DFT results

A two-dimensional structure of PtO₂ was studied in DFT-r2SCAN, where its electron affinity equals 5.3 eV.
Within DFT (LDA), a two-dimensional structure of AlB₃N₂P₂ (remark: doubtful) is found to have an electron affinity of 3.9 eV.
Within HSE06@PBE, a two-dimensional structure of SnZnSe₂ (remark: doubtful) is found to have an electron affinity of 3.8 eV.
A two-dimensional structure of In₂TeSe was studied in DFT (LDA) (remark: doubtful), where its electron affinity equals 4.6 eV.